First-principles data

We ran DFT (PBEsol) on CdHg3Se4 in Pm-3m (remark: doubtful: the cell and its end members may not have kept one structure) and found that its formation energy referenced to the Fm-3m phases of CdSe and HgSe is 2.502 meV/atom.